Simulation summary

With DFT-PBE, we obtain for ordered Mo0.5W0.5Te2 (space group P-6m2) a me* of 0.51 m0.